DFT results

* α-cristobalite SiO2(101) with 4.9 single silanols per nm², reaction O-Zr(NMe2)3* + H → O-Zr(NMe2)2* + HNMe2 (ligand's removal by a hydrogen atom; following O-H* + Zr(NMe2)4 → O-Zr(NMe2)3* + HNMe2; the grafted Zr is bonded to one O and one OH of the surface), 1.63 nm² cell: rev-vdW-DF2//r²SCAN+rVV10 (remark: not checked against measurements; a lower path may exist) E_TS relative to separated reactants -0.53 eV